HSE predicts that a vacancy on the Au sublattice (V_Au) in AgAuIn2O4 in P-6m2 has a (1-/0) defect level above the top of the valence band of 0.21 eV and a (1-/0) defect level below the bottom of the conduction band of 0.52 eV.

HSE gives a defect pair of a substitutional Sc impurity at the Mg site and a substitutional Li impurity at the Mg site (Sc_Mg–Li_Mg) in MgO (remark: at or just beyond a band edge in HSE06) a (1-/0) defect level above the top of the valence band of 6.72 eV and a (1-/0) defect level below the bottom of the conduction band of -0.18 eV.